compound; space group; system; method; Θ_D (elastic) [K]
Ga3AlSbAs3; Pmm2; -; GFN1-xTB (tight binding); 267.0
ZnGe2O5; C2/c; -; PBEsol; 510.5
BaSrB2O5; P1; -; PBEsol; 341.2
VGeSb; I4mm; -; N12; 424.4
CuPd; P-6m2; -; PBEsol; 345.9
Ta2NbIr; Ama2; -; PBEsol; 360.9
MgZn4SSe4; R3m; -; PBEsol; 272.6
GeSi11; Pmm2; -; PET-OMAD-S (machine-learned potential); 528.9
YWO4; Cmmm; -; PBEsol; 447.7
Ba2MgCrO6; Fm-3m; -; r2SCAN; 530.5
Ta2WTiC4; Cmmm; -; PBEsol; 638.2
anti-CdI2-type Ti2O; -; -; PBEsol; 673.0
SrCd2Bi2; P-3m1; -; HSE06; 157.9
VAl2; Cmmm; -; HSE12s; 608.4
Mg2SrS3; P-3m1; -; LDA; 447.2
Y2SnSe; R-3m; -; PBEsol; 236.4
Li2InAlS4; I-4; -; PBEsol; 310.7
Na2CaSnSTe3; Cm; -; r2SCAN; 122.4
Y2AuCu; P4/mmm; -; HSE06; 248.5
Rb4HCl2Br; P2/m; -; PBEsol; 164.1
KSnBr3; R3c; -; HSE06; 86.42
SrLiSb; P-6m2; -; HISS+SOC; 260.6
NaGaI4; I-4; -; PBEsol; 41.15
MoAs2; C2/m; started as C2; PET-OMAD-S (machine-learned potential); 414.5